DFT results

Compound; Symmetry; System; Functional; Atomic volume [Å³ per atom]
Al2Ga4P5As; Pmm2; pressure: 1 GPa; GFN1-xTB (tight binding); 21.9
Lu2YLaO6; P4/mmm; -; GGA-PBEsol; 14.6
Co2Ge; Pnma; (010)-plane biaxial strain: +1%; PET-OMat-S (machine-learned potential); 11.7
Cu2Na; Fd-3m; -; PET-OMat-S (machine-learned potential); 15.7